| compound | space group | system | theory | result |
|---|---|---|---|---|
| MgCd2S2Se | Imm2 | - | DFT-r2SCAN | static dielectric constant κ 8.2 |
| LaBiO2Te | I4mm | on the lattice of LaYO2Te | sX-LDA | computed minimum direct energy gap 1.899 eV |
| Zn4Ag2Rh | I4/mmm | - | OFR2 | ΔHf -0.14 eV/atom |
| Sc3InGaN5 | Imm2 | - | DFT-HSE06 | computed band gap 2.27 eV |